Computed values

Crystal & Symmetry & Method & Formation energy [eV per atom] \\
\hline
Ti$_{3}$Ir$_{2}$Au$_{3}$ & P$\bar{6}$2m, #189 & r²SCAN & -0.66 \\
Li$_{2}$SmGdF$_{8}$ & I$\bar{4}$, #82 & r²SCAN & -4.02 \\
Sr$_{2}$MgIn & Cmcm, #63 & r²SCAN & -0.36 \\
Pt3AgP & C2/m & r²SCAN & -0.30 \\